Calculated properties

polar orthorhombic (Pca21) Hf0.5Zr0.5O2 with Na on 6.25% of the cation sites and compensating vacancies on 4.69% of the O sites, fully relaxed, one Hf15Zr15Na2O61 special quasirandom structure (SQS), single-domain, x_1 along the long axis and x_3 along P, with P referenced to fluorite by DFT-HSE06 (remark: not checked against measurements) => piezoelectric coefficient d33 -0.2 pm/V, piezoelectric coefficient d31 8.1 pm/V, piezoelectric coefficient d32 -7.2 pm/V, piezoelectric coefficient d15 7.1 pm/V, piezoelectric coefficient d24 12.4 pm/V, film piezoelectric modulus d33,f under substrate clamping, along c -0.71 pm/V
molybdenum monocarbide in P-6m2, vacancy-mediated migration of Ga, C-site substitutional–vacancy pair, vacancy also on the C site by RPBE on r2SCAN geometries (remark: the same calculation in r2SCAN missed its lab check) => extrinsic diffusion activation energy (fixed vacancy concentration) 1.80 eV
ordered AlSb0.5As0.5 in P-4m2, Te substituting for Sb (Te_Sb), ordered alloy, chemical potentials referenced to the elemental phases by DFT-HSE06 (remark: not checked against measurements) => formation energy with the Fermi level at midgap -0.39 eV, energetically most favorable charge state, Fermi level halfway between VBM and CBM 1 e, defect formation energy of the +1 charge state for EF at the valence band edge -1.06 eV
N_O-H complex near the a-SiO2/a-InGaZnO4 interface, 1.1 Å into the a-InGaZnO4 from interface 2 by DFT-HSE06 (remark: one site in one model; includes a wider rearrangement of the stack; an unsure charge correction; the passivant doesn't stay bonded at the defect; its depth differs with its charge; not checked against measurements) => H binding energy at fixed charge state q = +5 (free-atom reference, positive = bound) 3.05 eV
an O vacancy holding one H in amorphous In-W oxide (In:W = 5:1), mean over sites by HSE06 (relaxed in HSE06) (remark: a learned potential made the glass; not checked against measurements; leaves out levels buried in the valence band, so may be too shallow; some of its traps are shallow in r2SCAN, and may ionise in a larger cell) => filled Kohn-Sham defect level relative to the conduction band minimum, charge -1 -1.32 eV
H/Si(100)-(2×1) at 1 ML coverage (one H on each dimerized Si), band of the C-C stretch of CH bonded to two C and Hf (mixed with the bend of CH bonded to two C and Hf; the 2nd highest in wavenumber of 3 such; 5 modes per cell) at the reacting site after the step Si-H* + Hf(MeCp)2Me(OMe) → Si-Hf(MeCp)2(OMe)* + CH4, in-plane cell area of 1.2 nm² by rev-vdW-DF2 (remark: not checked against measurements; the product may have lower forms) => IIR per cell (E ⊥ surface) 1.5 km/mol
titanium disilicide in Fddd, free-standing (111) slab, 0.87 nm thick,, a<b<c axis convention, 14 atomic layers, both sides ending in Si with the cut 0.28 Å above the next Si layer, ordered layer of adsorbed F (4.4 atoms/nm²) on the top surface, evaluated at 300 K for current along [10-1] by RPBE on rescaled r2SCAN geometries (remark: not checked against measurements) => width-normalized ballistic conductance 3.95 G₀/nm, ballistic conductance per unit area 0.349 ×10¹⁵ S/m², bulk-normalized ballistic conductance per area 0.606, conductivity ratio σ/σ_bulk assuming equal, constant relaxation times 0.371
4H-SiC in P63mc, interstitial Mo, 4H polytype, charge +1, spin 1/2, about C3v symmetry, nucleus: C with 4 Si at 1.88 Å, 5.08 Å from the atom with the most spin, mean of 3 alike by r2SCAN on HSE06 geometries => atomic spin population (Voronoi partitioning) 0.006 electrons
wurtzite GaN in P63mc, Mg on Ga's site next to a vacancy of Ga, net spin 1 μB at charge +1 and 0 μB at charge 0 by HISS (remark: from an extrapolated curve; such barriers missed their lab check, and real ones can be far lower) => classical thermal barrier for hole capture from the 1D configuration-coordinate model, starting charge state 0 0.24 eV
tin diffusing through bulk molybdenum by DFT-PBEsol (remark: the same calculation in r2SCAN missed its lab check) => activation enthalpy of diffusion, including any defect formation enthalpy 3.99 eV
gas-phase ligand exchange Pt(acac)2 + SiH2Cl2 → PtH(acac) + SiHCl2OC(CH3)(CHC(CH3)(O)), acac: acetylacetonate by transition-state theory with Eckart tunneling on r2SCAN-D4//ωB97X-D3(BJ) (remark: not checked against measurements) => log10 of the bimolecular rate constant in cm³/(molecule·s) at 100 °C (high-pressure limit) -28.9, log10 of the bimolecular rate constant in cm³/(molecule·s) at 200 °C (high-pressure limit) -25.9, log10 of the bimolecular rate constant in cm³/(molecule·s) at 300 °C (high-pressure limit) -23.9, log10 of the bimolecular rate constant in cm³/(molecule·s) at 400 °C (high-pressure limit) -22.5
vapor-phase conversion of TiH2Cl2 and AlH3 into TiH3Cl and AlH2Cl by exchange of ligands by ωB97X-D3(BJ) => ΔrS(298 K, 1 bar) 8.3 J/(mol K), ΔZPE_rxn -0.1 kJ/mol
w-aluminium nitride, Ge–Mg complex (Ge_Al–Mg_Al), charge -1, spin 1/2, about C1 symmetry, nucleus: Mg with 4 N at 2.02 to 2.06 Å, part of the defect, 3.24 Å from the atom with the most spin by PBEsol on HSE06 geometries (remark: this charge is never the stable one) => ²⁵Mg nuclear quadrupole coupling constant 2.69 MHz, atomic spin population (Voronoi partitioning) 0.001 electrons
α-cristobalite SiO2(101) surface with 4.9 single silanol groups per nm², band of the bend of CH bonded to two C and Hf (mixed with the C-C stretch of CH bonded to two C and Hf; the 3rd highest in wavenumber of 6 such; 4 modes per cell) at the reacting site before the step O-Hf(C5H5)2Cl* + H2O → O-Hf(C5H5)2(OH)* + HCl (earlier: HfCp2Cl2 binds at O-H and loses Cl as HCl), in-plane cell area of 1.6 nm² by rev-vdW-DF2 (remark: not checked against measurements) => IIR per cell (E ⊥ surface) 2.1 km/mol
monoclinic gallium sesquioxide, Ba substituting for Ga (Ba_Ga), Ga tetrahedral site, q = -1 by r2SCAN + T-matrix (remark: not checked against measurements; the defect's scattering is probably a little low; a charged defect's resonance can depend on the cell's size) => lowest resonant phonon-scattering frequency, sharp or broad, from the scattering phase shifts 1.8 THz
amorphous In-Ga oxide (In:Ga = 2:1), In atom (bonded to 6 O; to 5 O without the defect; 3.60 Å from the defect) at interstitial H (charge -1; as H on metal; nearest metals Ga at 1.7 Å, In at 2.2 Å, In at 2.8 Å, Ga at 2.9 Å and Ga at 3.1 Å) by HSE06 on r2SCAN geometries (remark: such values missed their lab check, which had only other elements; a learned potential made the glass; the structure isn't a minimum in HSE06; usually not the lowest form at this charge) => ¹¹⁵In quadrupolar coupling constant C_Q -182 MHz
2H-tungsten(IV) selenide, Cl–vacancy complex (Cl_Se–V_W), 2H polytype, at the measured lattice, charge 0, C1 but nearly Cs symmetry by DFT-HSE06 (remark: the ground state's spin is unsure) => average Cl–W bond length over 2 bonds to the defect Cl 2.433 Å
hydroxylated rutile SnO2(110) with 4.7 terminal and 4.7 bridging OH groups per nm², reaction O-H* + Sn(hmds)2 → O-Sn(hmds)* + SiMe3(NHSiMe3) (first ligand exchange; hmds = bis(trimethylsilyl)amido), A = 1.29 nm² per surface cell by rev-vdW-DF2//r2SCAN+rVV10 (remark: r2SCAN+rVV10 missed its lab check on barriers; crowded by its periodic images; other bonds change too; sensitive to the slab's thickness) => Ea (relative to the adsorbed state) 0.26 eV, transition-state energy relative to the separated reactants -0.88 eV, activation energy of the reverse reaction starting from the adsorbed products 0.72 eV
AlH(CH3) on Al-terminated RuAl(100) with 11.2 preadsorbed CO per nm², in-plane cell area 1.07 nm² by optB88-vdW//rev-vdW-DF2 (remark: the same calculation in rev-vdW-DF2 missed its lab check on clean surfaces; the layer rearranges into a higher form than its reference, and a lower one may exist; an adsorbed state may be short-lived; it binds differently on the clean surface) => ΔE_ads relative to the clean surface (positive = weaker adsorption) 0.62 eV
shorted capacitor of wurtzite Al0.67Sc0.33N (0001) on Mo(110) and under Ru(0001), 8 cation planes thick, ordered alloy with zigzag chains of the rarer cation, bcc Mo and hcp Ru strained to fit the film, abrupt single-domain model, polarized away from the top interface, planes counted from the interface that the polarization points away from by r2SCAN+rVV10 (remark: not checked against measurements) => layer-averaged cation Bader charge (cation layer 7) 2.22 e, layer-averaged cation Bader charge (cation layer 8) 2.05 e
antiferrodistortive strontium titanium trioxide, La–vacancy complex (La_Sr–V_O), charge +3, on the O site with 2 Ti at 1.96 Å and 4 Sr at 2.67 to 2.85 Å, atom: Ti with 5 O at 1.78 to 1.95 Å, 2.1 Å from the defect by r2SCAN ΔSCF (remark: such values missed their lab check, which had only other elements) => Ti 2p BE shift vs. pristine crystal -0.23 eV, initial-state term of ΔEB(Ti 2p) (defective minus perfect crystal) -0.37 eV, final-state relaxation contribution to the Ti 2p BE shift from the perfect-lattice value 0.14 eV
clean TiN(100) surface, one impact of a neutral 25 eV Xe atom, incident along the normal, aimed at a point 0.1 Å from the highest Ti atom, on a line that passes 0.10 Å from Ti 0.2 Å below the top and 0.10 Å from N 2.2 Å below the top, slab at 0 K, at the moment of the greatest force on the projectile by r2SCAN molecular dynamics (remark: one trajectory, not a mean) => force on the bombarding species 31.1 eV/Å, projectile–nearest Ti distance 1.93 Å, instantaneous penetration depth of the projectile from the topmost host atom (negative above it) -1.54 Å, Ek(projectile) 10.88 eV
amorphous HfO2 with a surface OH density of 6.7 nm⁻², Hf atom (in C6H17HfN2O; bonded to O and 2 N, and to 3 O of the surface) of the adsorbed product of the step O-Hf(NEtMe)3* + H2O → O-Hf(NEtMe)2(OH)* + HNEtMe (earlier: Hf(NEtMe)4 binds at O-H and loses NEtMe as HNEtMe), surface concentration Γ = 0.84 nm⁻² by HSE06 ΔSCF on r2SCAN+rVV10 geometries (remark: its lab check passed, but had no case like this; one small patch, and a learned potential made the glass; its calibration, in a metal, may not carry over; the product may have lower forms; less sure for a transition metal in a compound) => binding energy Eb of the hafnium 4f7/2 level with respect to the vacuum level of the surface without adsorbates (calibrated to one measured line) 19.90 eV
ScCl3(py) → ScCl3 + py in the gas phase, py: pyridine by r2SCAN-D4//ωB97X-D3(BJ) (remark: not checked against measurements) => bond dissociation energy D_0 1.71 eV